1. Cu3Au-type Pd3Sn, Pd-site Zn, 1/24 substitution: r²SCAN calculated HOMO-LUMO energy gap ΔEHL 0.000 eV
2. MgBi2O6 (P42/mnm), Sc substituting for Bi, 1 in 8: r²SCAN calculated HOMO-LUMO energy gap ΔEHL 0.000 eV
3. ordered In0.5Al0.5O (R-3m), Al-site Si, 1/7 substitution: r²SCAN calculated HOMO-LUMO energy gap ΔEHL 0.000 eV
4. Br4 Cu1 Ga1 (I-4), neutral Br vacancy, 30-site supercell: PBEsol calculated HOMO-LUMO energy gap ΔEHL 0.454 eV
5. ordered Sn0.2Ge0.4Si0.4 (Imm2): PBEsol calculated HOMO-LUMO energy gap ΔEHL 0.023 eV
6. AA-stacked graphite (carbon), neutral single vacancy, 72-site supercell: LDA calculated HOMO-LUMO energy gap ΔEHL 0.000 eV
7. Bi1 Cl6 Cs1 Mn1 (P312), neutral interstitial Cl, 27-site supercell: HSE06+SOC calculated HOMO-LUMO energy gap ΔEHL 1.717 eV, total magnetization of the cell 13.99 Bohr magnetons, highest spin moment of any atom 4.574 Bohr magnetons, largest orbital moment magnitude on any atom 0.006 Bohr magnetons
8. As1 Ga1 In1 Sb1 (Pmm2), neutral As on the Ga site (site 1 of 3), 24-site supercell: HSE06 calculated HOMO-LUMO energy gap ΔEHL 0.000 eV
9. PtOF2, Se substituting for F (2-fold site) in a sheet, 1 in 16: SOGGA calculated HOMO-LUMO energy gap ΔEHL 0.093 eV
10. antifluorite magnesium germanide (Fm-3m), Mg-site Ga, 1/16 substitution: PBEsol+D3(BJ) calculated HOMO-LUMO energy gap ΔEHL 0.000 eV
11. Fe1 Zn4 Zr1 (F-43m), Fe-site Cr, 1/4 substitution: HSE06 (remark: doubtful: the moment doesn't fit the electron count, so bands are partly filled on this k-mesh) calculated HOMO-LUMO energy gap ΔEHL 0.000 eV, total magnetization of the cell 5.5 Bohr magnetons, highest spin moment of any atom 3.333 Bohr magnetons
12. CuB2C8N8, sheet: PBEsol calculated HOMO-LUMO energy gap ΔEHL 0.944 eV
13. As3 In8 P4 Sb1 (P3m1), neutral In vacancy (site 1 of 8), 48-site supercell: HSE06 calculated HOMO-LUMO energy gap ΔEHL 0.000 eV
14. Ti4SnTe8 (R-3m), Se substituting for Te (4-fold site), 1 in 16: HSE06 calculated HOMO-LUMO energy gap ΔEHL 0.000 eV
15. In7As5Sb2 (I-4m2), neutral As-on-Sb antisite, 28-atom cell: PBEsol calculated HOMO-LUMO energy gap ΔEHL 0.000 eV
16. orthorhombic AgCNS (Pnnm), V substituting for Ag, 1 in 8: HSE06 calculated HOMO-LUMO energy gap ΔEHL 1.495 eV, total magnetization of the cell 4 Bohr magnetons, highest spin moment of any atom 2.346 Bohr magnetons
17. BaIn2O4 (Fd-3m), neutral Ba vacancy, 28-atom cell: HSE06 calculated HOMO-LUMO energy gap ΔEHL 1.470 eV, total magnetization of the cell 2 Bohr magnetons, highest spin moment of any atom 0.453 Bohr magnetons
18. Hf6Ti6TeS11Se12 (P31m): r²SCAN calculated HOMO-LUMO energy gap ΔEHL 0.080 eV
19. HgSnS (P-1): HSE06 calculated HOMO-LUMO energy gap ΔEHL 0.000 eV
20. Al1 As7 Ga3 In3 (Cm), Ga-site Zn (site 2 of 3), 1/9 substitution: LDA calculated HOMO-LUMO energy gap ΔEHL 0.000 eV
21. FrVTe2 (C2/c): r2SCAN+D3(BJ)-ATM calculated HOMO-LUMO energy gap ΔEHL 0.131 eV
22. Sr4TiCoO8 (Cmmm), neutral Sr vacancy (site 2 of 2), 28-atom cell: HSE06 calculated HOMO-LUMO energy gap ΔEHL 1.614 eV, total magnetization of the cell 4 Bohr magnetons, highest spin moment of any atom 1.686 Bohr magnetons
23. Cd3 O7 Zn4 (R3m), neutral Zn vacancy (site 3 of 4), 42-site supercell: r2SCAN+rVV10 calculated HOMO-LUMO energy gap ΔEHL 0.000 eV
24. ordered MoS0.5Te1.5 (P-6m2), neutral interstitial S, 48-site supercell: LDA calculated HOMO-LUMO energy gap ΔEHL 0.000 eV